1. interstitially incorporated H close to where the SiO₂ film meets the 4H-SiC(11̄00) substrate, 2.0 Å into the 4H-SiC from interface 1, bonded to 1 C + 1 Si at charge +1, bonded to 1 C at charge -1: HSE06 hybrid DFT (remark: one site in one model; a metastable level; this method missed its lab check; includes rebonding) Franck–Condon level for 0 → -1 above the valence band top of 4H-SiC 3.67 eV, E_relax after vertical transition (0 → -1) 2.12 eV, Franck–Condon level for -1 → 0 above the valence band top of 4H-SiC 0.20 eV, E_relax after vertical transition (-1 → 0) 1.35 eV, ΔQ (0/-1) 7.6 amu^½ Å